crystal & space group & theory & density of states within about 0.4 eV of the Fermi level [states/eV per atom] \\
\hline
Mg2RuCu & P4/mmm & r2SCAN meta-GGA & 0.448 \\
Ag2Au & P-3m1 & HSEsol & 0.228 \\